Computed values

## Zr at the Σ9 (114)[1-10] symmetric tilt grain boundary in fcc Cu, one solute atom per 1.08 nm²
GGA-PBEsol results
remark: the same calculation in r2SCAN missed its lab check
E_seg at the most favorable segregation site, relative to a substitutional site in bulk Cu (negative if bound): -0.94 eV